Simulation summary

crystal & symmetry & theory & reflectance at 450 nm [%] & reflectance at 550 nm [%] & reflectance at 633 nm [%] & reflectance at 650 nm [%] \\
\hline
CuLa2Pd2 & C2/m & r2SCAN & 45 & 46 & 50 & 52 \\
N2PtRhSr2 & Pmmm & r2SCAN & 37 & 31 & 48 & 51 \\